DFT results

VZr$_3$N$_4$ (space group Cmmm, no. 65) was studied in HSE06 hybrid DFT, where its net magnetic moment equals 0.23 μB per atom.
Within r2SCAN meta-GGA, FeCo2 (space group P-6m2) is found to have a net magnetic moment of 2.00 μB per atom.